Calculated properties

According to PBEsol ΔSCF on r²SCAN+rVV10 geometries, a surface Ir atom (bonded to 9 Ir, and to N of the adsorbate; 0.1 Å above the adsorbate-free surface's top heavy atom; one of 3 alike) beside the adsorbed product of the step Ta(NMe2)5 → Ta(NMe2)4* + NMe2* on pristine iridium (111) substrate (coverage 0.98 per nm²) (remark: its lab check passed, but had no case like this; the product may have lower forms) has a BE(Ir 4f7/2) relative to the Fermi edge with single-line experimental calibration of 60.70 eV and a binding energy offset of the iridium 4f7/2 photoemission peak from the substrate's own peak of -0.10 eV.